{"compound": "adsorbed Hf monomer at a type-B step (triangular microfacet) on Ti(0001)", "method": "DFT-PBEsol", "remark": "the same calculation in r2SCAN+rVV10 missed its lab check on metal adatoms; one such structure, met by chance", "adsorption energy relative to the gas-phase atom after incorporation into or restructuring of the surface [eV]": -6.985}
{"compound": "wurtzite-type Zn₀.₆₇Mg₀.₃₃O substituted with sodium on 8.33% of the cation sites and compensating oxygen vacancies on 4.17% of the oxygen sites", "system": "stress-free, one quasi-random Zn28Mg16Na4O46 cell, uniform polarization reversal through the layered hexagonal structure", "method": "DFT-PBEsol", "remark": "the same calculation in r2SCAN+rVV10 missed its lab check; real films switch at far lower fields", "intrinsic coercive field for forward switching, from the steepest slope of the energy path [MV/cm]": 11.4, "homogeneous-switching coercive field from the path's steepest slope, backward [MV/cm]": 11.0}
{"compound": "non-crystalline In-Ga oxide of metal composition In:Ga = 1:2", "system": "O atom (bonded to 2 In and 1 Ga; to 2 In and 2 Ga without the defect; 3.68 Å from the defect) at interstitial H (charge -1; as a hydroxyl; nearest metals Ga at 2.5 Å, Ga at 2.6 Å, In at 2.8 Å, In at 3.0 Å and In at 3.1 Å)", "method": "LAK on r2SCAN geometries", "remark": "such values missed their lab check; a learned potential made the glass; metals trap two of the electrons, and in HSE06 such forms are almost never as stable as charge +1; includes a lasting rearrangement of the glass", "¹⁷O quadrupole coupling constant (C_Q) [MHz]": 4.55}
{"compound": "hydroxyl-covered (0001) face of alpha-Al₂O₃ with 15.3 bridged OH groups/nm²", "system": "band of the Al-O stretch of OH bonded to two Al (mixed with the bend of OH bonded to two Al; 2 modes per cell) at the reacting site after the step Ru(dmbd)(CO)3 → Ru(dmbd)(CO)2* + CO (dmbd = 2,3-dimethylbutadiene), 1.4 nm² cell", "method": "r2SCAN+rVV10", "remark": "not checked against measurements; the product may have lower forms; less sure, as it couples to atoms that were held", "per-cell infrared absorption intensity for light polarized normal to the surface [km/mol]": 51}
{"compound": "h-BN", "space_group": "P63/mmc", "system": "Mg on B's site next to Mg on B's site, at the measured lattice, charge -1, spin 1/2, about C1 symmetry, nucleus: Mg with 4 N at 1.92 to 2.27 Å, part of the defect, 1.92 Å from the atom with the most spin", "method": "PBEsol on HSE06 geometries", "remark": "this charge is never the stable one", "Voronoi atomic spin population ρ [electrons]": 0.015}
{"compound": "2H-WSe₂", "space_group": "P6₃/mmc", "system": "tungsten-site rhenium, net spin 1 μB at charge 0 and 0 μB at charge -1", "method": "DD-r2SCAN", "remark": "such values missed their lab check", "E_opt (vertical), electron photoionization to the conduction band from charge -1 [eV]": 0.23, "E_em^vert (h⁺ capture, initial q = -1) [eV]": 1.22}
{"compound": "W", "space_group": "Im-3m", "system": "step running along [0-11] that results from misorientation towards (100) on the (211) surface, unreconstructed, one layer high, from the vicinal (12 5 5) surface with terraces 15.5 Å wide, for the W atom with 10 neighbours within 3.28 Å", "method": "DFT-PBEsol", "outward relaxation perpendicular to the vicinal surface relative to the bulk-terminated position [angstrom]": -0.10, "mean bond strain with respect to the bulk crystal [%]": -1.3, "centroid of the occupied d-projected DOS with respect to E_F [eV]": -2.26}
{"compound": "pristine (100) face of TiN", "system": "ordered monolayer of the phosphonic acid C18H39O3P (R-PO(OH)2 → RPO3H* + ½ H2, R = octadecyl)", "method": "BEEF-vdW on rev-vdW-DF2 geometries", "remark": "not checked against measurements; a small difference, which magnifies errors", "incremental reaction energy per added molecule (3.20 → 3.74 nm⁻², negative if exothermic) [eV]": -4.1, "incremental reaction energy per added molecule (3.74 → 4.48 nm⁻², negative if exothermic) [eV]": -3.4}
{"compound": "SiH₂I₂(ads) → SiH₂I(ads) + I(ads) on MoSi₂(112) (tetragonal, Si termination, F precoverage 14.5 nm⁻²)", "system": "1.24 nm² cell", "method": "RPBE//rev-vdW-DF2", "remark": "not checked against measurements; the surface itself rearranges; an adsorbed state may be short-lived; the layer rearranges into a higher form than its reference, and a lower one may exist; the layer has a lower arrangement that the search missed; may include a further rebuilding of the surface", "surface reaction energy ΔE, each adsorbate in its own cell [eV]": 1.50}
{"compound": "the reaction NH3* → NH2* + H* on Rh(111) precovered with 3.0 PF3 per nm²", "system": "1.01 nm² cell", "method": "optB88-vdW//rev-vdW-DF2", "remark": "the same calculation in rev-vdW-DF2 missed its lab check on clean surfaces' barriers; any barrier to entering the layer is left out", "apparent activation barrier, referenced to the gas-phase reactant [eV]": 0.18}
{"compound": "Mo₃Si", "space_group": "Pm-3n", "system": "molybdenum-site niobium", "method": "optB86b-vdW on r2SCAN geometries", "remark": "not checked against measurements", "Nb impurity formation energy, referenced to bulk Nb and bulk Mo [eV]": -0.35}
{"compound": "2H-phase MoS₂ (P63/mmc) with 4.17% Fe-for-Mo substitution (dopant concentration 7.7×10²⁰ cm⁻³)", "system": "bulk layered crystal, periodic array of neutral dopants, at the undoped r2SCAN+rVV10 lattice, site symmetry mm2, no spin-orbit coupling", "method": "TASK on r2SCAN+rVV10 geometries", "remark": "not checked against measurements; another form is close in energy, and other methods may prefer it; other states lie between the host-like edges; the band edge that is followed isn't the host's outermost in this method", "computed ΔE_g on doping (host-like band edges) [eV]": -0.012}
{"compound": "F⁻-induced cleavage of the Si-C bond of SiF₃-CH₂NH₂ in water (cluster model of an as-deposited or plasma-treated low-k film)", "system": "3 further explicit waters, etchant at 1 mol/L, associative path", "method": "PBE0-D3(BJ)/SMD//B3LYP-D4", "remark": "this method missed its lab check", "Gibbs free energy barrier at 25 °C (largest rise from the reactants or any preceding minimum) [kJ/mol]": 120.0, "per-bond log10 TST rate (rate in s⁻¹) for 1 M etchant at T = 25 °C": -8.2}
{"compound": "(Na, Ga)-codoped w-ZnO with Na on 4.17% and Ga on 4.17% of cation sites", "system": "stress-free, one quasi-random Zn44Na2Ga2O48 cell, uniform polarization reversal through the layered hexagonal structure", "method": "r2SCAN+rVV10", "remark": "this method missed its lab check; real films switch at far lower fields", "intrinsic coercive field for forward switching, from the steepest slope of the energy path [MV/cm]": 17.0, "homogeneous-switching coercive field from the path's steepest slope, backward [MV/cm]": 16.8}
{"compound": "zinc-blende Si₀.₅Ge₀.₅", "system": "fluorine–phosphorus defect pair (Fᵢ–P_Ge), an ordered alloy, charge 0, C3v symmetry, atom: the defect's P, with 4 Si as neighbours", "method": "DFT-r2SCAN", "on-site IFC along the stiffest principal axis (rest of the lattice fixed) [eV/Å²]": 11.8, "on-site force constant along the intermediate principal axis (all other atoms fixed) [eV/Å²]": 11.8, "lowest eigenvalue of the single-atom Hessian (all other atoms frozen) [eV/Å²]": 7.69}
{"compound": "V_Ga near the HfO₂/(110)-oriented GaAs interface", "system": "7.1 Å into the GaAs from interface 2, the lower (110) face of GaAs against HfO2, at a site bonded to 4 As", "method": "DFT-HSE06", "remark": "one site in one model; this method missed its lab check", "effective electron correlation energy, U_eff, of the defect in charge state -2 [eV]": 0.32}